At the HISS level, hexagonal CaPtP(11-20) surface in P-6m2 (10.0 Å thick film) (remark: doubtful) shows an E<sub>vac</sub> − E<sub>F</sub> of 4.28 eV.
According to PBEsol, trigonal AuPd<sub>2</sub>InSn<sub>2</sub>(10-10) surface in P-3m1 (11.9 Å thick film) has an E<sub>vac</sub> − E<sub>F</sub> of 4.39 eV.
At the LDA level, tetragonal UAsTe(100) surface in P4/nmm (6.1 Å thick film) shows an E<sub>vac</sub> − E<sub>F</sub> of 3.95 eV.
At the HSE06 level, orthorhombic Zr<sub>3</sub>CoSi<sub>2</sub>(001) surface in Pnma (10.3 Å thick film) shows an E<sub>vac</sub> − E<sub>F</sub> of 4.05 eV.
At the AM05 level, rhombohedral KRuO<sub>3</sub>(10-11) surface in R-3m (4.5 Å thick film) shows an E<sub>vac</sub> − E<sub>F</sub> of 2.52 eV.
At the vdW-DF2 level, tetragonal ordered NbW<sub>0.8</sub>Mo<sub>0.2</sub>(110) surface in P4/mmm (9.1 Å thick film) shows an E<sub>vac</sub> − E<sub>F</sub> of 4.79 eV.
At the HISS level, a thin (110)-oriented layer of Cu<sub>8</sub>Sb (around 11 angstroms thick, outermost copper swapped out for manganese) shows an E<sub>vac</sub> − E<sub>F</sub> of 4.24 eV.
At the r2SCAN level, the (110) surface of W8Mo in I4/mmm (13.4 Å film) shows an E<sub>vac</sub> − E<sub>F</sub> of 4.87 eV.
According to r2SCAN+rVV10, tetragonal Ta<sub>3</sub>WMo<sub>2</sub>(110) surface in P4/mmm (6.8 Å thick film) has an E<sub>vac</sub> − E<sub>F</sub> of 4.83 eV.
According to HSE06, hexagonal Nb<sub>4</sub>NiInC<sub>2</sub>(11-20) surface in P-6m2 (4.7 Å thick film) has an E<sub>vac</sub> − E<sub>F</sub> of 3.92 eV.
At the r2SCAN+SOC level, trigonal Hf<sub>2</sub>Zr<sub>3</sub>N<sub>4</sub>(10-10) surface in P-3m1 (5.6 Å thick film) shows an E<sub>vac</sub> − E<sub>F</sub> of 3.70 eV.
According to LDA, orthorhombic V<sub>11</sub>Cr(010) surface in Cmmm (12.5 Å thick film) has an E<sub>vac</sub> − E<sub>F</sub> of 5.18 eV.